Computed values

Task: estimate the PBEsol on HSE06 geometries result for C on O's site next to F on O's site in beta-Ga2O3 in C2/m (charge 0, spin 1/2, on the O site with 3 Ga at a mean 1.91 Å and the O site with 3 Ga at a mean 1.87 Å, about C1 symmetry) (remark: this charge is never the stable one).
Answer: net spin on all the C atoms 0.77 electrons, net spin on all the F atoms 0.01 electrons, net spin on all the Ga atoms 0.04 electrons and net spin on all the O atoms 0.19 electrons

Q: What does r2SCAN meta-GGA give for an In atom (bonded to 6 O at 2.08 to 2.32 Å) in amorphous ternary oxide containing indium and gallium in a mole ratio of 1 to 5 (defect-free, quenched sample 1) (remark: such values missed their lab check, which had only other elements; a learned potential made the glass)?
A: The quadrupole coupling C_Q of ¹¹⁵In is 246 MHz and the field-gradient asymmetry η is 0.80.